Q: What does DD-r2SCAN give for P on N's site next to interstitial F in wurtzite GaN (space group P63mc) (net spin 0 μB at charge +3 and 1 μB at charge +2, in a metastable form at charge +2) (remark: it has rearranged away from the named sites; one charge is never the lowest (negative U); such values missed their lab check)?
A: The Franck–Condon relaxation energy in charge state +3 after a vertical transition from charge state +2 is 1.19 eV, the mean number of phonons emitted (Huang–Rhys factor) on relaxing in charge state +3 from the charge +2 geometry is 48, the effective phonon energy ħΩ in charge state +3, along the +3/+2 configuration coordinate is 23 meV, the effective phonon energy ħΩ in charge state +2, along the +3/+2 configuration coordinate is 25 meV and the luminescence band width at 0 K for capture of a hole by the defect with charge +2 is 0.45 eV.

Q: What does DD-r2SCAN give for As on C's site next to interstitial H in C (space group Fd-3m) (net spin 1 μB at charge +1 and 0 μB at charge 0, in a metastable form at charge 0) (remark: the pair isn't bound at some charges; such values missed their lab check)?
A: The Franck–Condon relaxation energy in charge state +1 after a vertical transition from charge state 0 is 0.24 eV, the mean number of phonons emitted (Huang–Rhys factor) on relaxing in charge state +1 from the charge 0 geometry is 2.3, the effective phonon energy ħΩ in charge state +1, along the +1/0 configuration coordinate is 101 meV, the Franck–Condon relaxation energy in charge state 0 after a vertical transition from charge state +1 is 0.27 eV, the mean number of phonons emitted (Huang–Rhys factor) on relaxing in charge state 0 from the charge +1 geometry is 2.9 and the effective phonon energy ħΩ in charge state 0, along the +1/0 configuration coordinate is 94 meV.

Task: estimate the DD-r2SCAN result for interstitial H in wurtzite BeO (space group P63mc, hexagonal) (spin state with total moment 0 μB for defect charge +1 and 1 μB for defect charge 0, metastable form of the defect at charge 0) (remark: one charge is never the lowest (negative U); such values missed their lab check).
Answer: Franck–Condon relaxation energy in charge state +1 after a vertical transition from charge state 0 3.85 eV, mean number of phonons emitted (Huang–Rhys factor) on relaxing in charge state +1 from the charge 0 geometry 36, effective phonon energy ħΩ in charge state +1, along the +1/0 configuration coordinate 106 meV, Franck–Condon relaxation energy in charge state 0 after a vertical transition from charge state +1 3.16 eV, mean number of phonons emitted (Huang–Rhys factor) on relaxing in charge state 0 from the charge +1 geometry 36 and effective phonon energy ħΩ in charge state 0, along the +1/0 configuration coordinate 85 meV

Q: What does DD-r2SCAN give for Tc on Ti's site in rutile TiO2 (space group P42/mnm) (net spin 3 μB at charge 0 and 2 μB at charge -1) (remark: depends on the cell's size; such values missed their lab check)?
A: The Franck–Condon relaxation energy in charge state 0 after a vertical transition from charge state -1 is 0.88 eV, the mean number of phonons emitted (Huang–Rhys factor) on relaxing in charge state 0 from the charge -1 geometry is 21, the effective phonon energy ħΩ in charge state 0, along the 0/-1 configuration coordinate is 34 meV and the effective phonon energy ħΩ in charge state -1, along the 0/-1 configuration coordinate is 32 meV.

Task: estimate the HSE06 hybrid DFT result for Cu replacing Hf in HfSiO4 (space group I41/amd, tetragonal) (total magnetic moment 3 μB for q = 0 and 2 μB for q = -1) (remark: the same atoms are lower as another defect; the spin is unsure; such values missed their lab check).
Answer: Franck–Condon relaxation energy in charge state 0 after a vertical transition from charge state -1 0.83 eV, mean number of phonons emitted (Huang–Rhys factor) on relaxing in charge state 0 from the charge -1 geometry 21, effective phonon energy ħΩ in charge state 0, along the 0/-1 configuration coordinate 30 meV, Franck–Condon relaxation energy in charge state -1 after a vertical transition from charge state 0 1.26 eV, mean number of phonons emitted (Huang–Rhys factor) on relaxing in charge state -1 from the charge 0 geometry 29 and effective phonon energy ħΩ in charge state -1, along the 0/-1 configuration coordinate 37 meV

Task: estimate the r2SCAN meta-GGA result for a complex of interstitial O and interstitial F in diamond cubic Si (space group Fd-3m, cubic) (total magnetic moment 0 μB for q = +1 and 1 μB for q = 0) (remark: one charge is never the lowest (negative U); from an extrapolated curve; such values missed their lab check).
Answer: Franck–Condon relaxation energy in charge state 0 after a vertical transition from charge state +1 0.20 eV and mean number of phonons emitted (Huang–Rhys factor) on relaxing in charge state 0 from the charge +1 geometry 10

Q: What does DD-r2SCAN give for a complex of F replacing O and Ba replacing Hf in monoclinic HfO2 (on O bonded to 3 Hf at 2.08 Å on average, magnetization 0 μB per cell at charge +1 and 1 μB per cell at charge 0) (remark: one charge is never the lowest (negative U); from an extrapolated curve; such values missed their lab check)?
A: The Franck–Condon relaxation energy in charge state +1 after a vertical transition from charge state 0 is 2.63 eV and the mean number of phonons emitted (Huang–Rhys factor) on relaxing in charge state +1 from the charge 0 geometry is 53.

Q: What does HSE06 hybrid DFT give for interstitial O in hexagonal La2O3 (space group P-3m1) (net spin 0 μB at charge +2 and 1 μB at charge +1, in a metastable form at charge +1) (remark: one charge is never the lowest (negative U); from an extrapolated curve; such values missed their lab check)?
A: The Franck–Condon relaxation energy in charge state +2 after a vertical transition from charge state +1 is 2.52 eV, the mean number of phonons emitted (Huang–Rhys factor) on relaxing in charge state +2 from the charge +1 geometry is 40, the Franck–Condon relaxation energy in charge state +1 after a vertical transition from charge state +2 is 4.16 eV and the mean number of phonons emitted (Huang–Rhys factor) on relaxing in charge state +1 from the charge +2 geometry is 170.

Q: What does r2SCAN meta-GGA give for Pt on Ti's site in tetragonal SrTiO3 (space group I4/mcm) (net spin 0 μB at charge 0 and 1 μB at charge -1) (remark: one charge would lose its carrier to a band; depends on the cell's size; may include a distortion of the host itself; such values missed their lab check)?
A: The Franck–Condon relaxation energy in charge state 0 after a vertical transition from charge state -1 is 1.21 eV, the mean number of phonons emitted (Huang–Rhys factor) on relaxing in charge state 0 from the charge -1 geometry is 58, the effective phonon energy ħΩ in charge state 0, along the 0/-1 configuration coordinate is 16 meV, the effective phonon energy ħΩ in charge state -1, along the 0/-1 configuration coordinate is 16 meV and the luminescence band width at 0 K for capture of a hole by the defect with charge -1 is 0.48 eV.

Task: estimate the DD-r2SCAN result for Ta replacing Al in α-Al2O3 (total magnetic moment 2 μB for q = 0 and 3 μB for q = -1) (remark: such values missed their lab check).
Answer: Franck–Condon relaxation energy in charge state 0 after a vertical transition from charge state -1 1.15 eV, mean number of phonons emitted (Huang–Rhys factor) on relaxing in charge state 0 from the charge -1 geometry 13, effective phonon energy ħΩ in charge state 0, along the 0/-1 configuration coordinate 78 meV, Franck–Condon relaxation energy in charge state -1 after a vertical transition from charge state 0 1.11 eV, mean number of phonons emitted (Huang–Rhys factor) on relaxing in charge state -1 from the charge 0 geometry 13 and effective phonon energy ħΩ in charge state -1, along the 0/-1 configuration coordinate 75 meV

Q: What does HISS give for Be on Ga's site in beta-Ga2O3 (space group C2/m) (on the Ga site with 4 O neighbours at a mean 1.84 Å, net spin 2 μB at charge +1 and 1 μB at charge 0) (remark: the same atoms are lower as another defect; such values missed their lab check)?
A: The Franck–Condon relaxation energy in charge state +1 after a vertical transition from charge state 0 is 1.45 eV, the mean number of phonons emitted (Huang–Rhys factor) on relaxing in charge state +1 from the charge 0 geometry is 36, the effective phonon energy ħΩ in charge state +1, along the +1/0 configuration coordinate is 35 meV, the Franck–Condon relaxation energy in charge state 0 after a vertical transition from charge state +1 is 1.62 eV, the mean number of phonons emitted (Huang–Rhys factor) on relaxing in charge state 0 from the charge +1 geometry is 37 and the effective phonon energy ħΩ in charge state 0, along the +1/0 configuration coordinate is 39 meV.

Q: What does DD-r2SCAN give for Be on Ga's site next to a vacancy of As in zinc-blende GaAs (space group F-43m) (net spin 1 μB at charge +1 and 0 μB at charge 0, in a metastable form at charge +1 and 0) (remark: one charge is never the lowest (negative U); such values missed their lab check)?
A: The Franck–Condon relaxation energy in charge state 0 after a vertical transition from charge state +1 is 0.73 eV.